## Fr2Ga2As2O (C2/m)
r2SCAN+D3(BJ) results
formation energy per atom: -0.9 eV/atom

## HfMoGe₄ (C2/m)
rev-vdW-DF2 results
remark: doubtful: it includes the strain energy of another functional's geometry
formation energy per atom: -0.2 eV/atom

## Be4Br6ICl (P1)
r2SCAN+D3(BJ) results
formation energy per atom: -1.3 eV/atom

## NaSbW₂O₈ (I-4)
DFT (PBEsol) results
formation energy per atom: -2.0 eV/atom

## ScCl₂Br (C2/m)
r2SCAN meta-GGA results
remark: doubtful: it includes the strain energy of another functional's geometry
formation energy per atom: -2.3 eV/atom

## BeCd₃Te₄ (Amm2)
PET-OMat-S (machine-learned potential) results
formation energy per atom: -0.4 eV/atom

## AuCuSi (F-43m)
HSE06 hybrid DFT results
remark: doubtful: it includes the strain energy of another functional's geometry
formation energy per atom: 0.1 eV/atom

## MgAgPdAu (Pmmm)
PET-OMAD-S (machine-learned potential) results
formation energy per atom: -0.4 eV/atom

## Nb₃VGa₂C₂ (P3m1)
WC results
remark: doubtful: it includes the strain energy of another functional's geometry
formation energy per atom: -0.6 eV/atom

## ordered Sn₀.₁Si₀.₉ (I-4)
DFT (PBEsol) results
formation energy per atom: 0.0 eV/atom

## Ba2PtAu (Amm2)
BEEF-vdW results
formation energy per atom: -0.8 eV/atom

## Ga₂Al₂P₃N (R3m)
r2SCAN meta-GGA results
formation energy per atom: -0.5 eV/atom

## CaRu₂Sb₂ (I4/mmm)
r2SCAN meta-GGA results
formation energy per atom: -0.5 eV/atom

## PdAu2Zn (I-4m2)
HSE06 hybrid DFT results
formation energy per atom: -0.3 eV/atom

## Y₃InSc₄Te₄ (I4mm)
TM results
formation energy per atom: -0.8 eV/atom

## Ca₂PbWO₆ (C2/m)
HSE06 hybrid DFT results
formation energy per atom: -2.3 eV/atom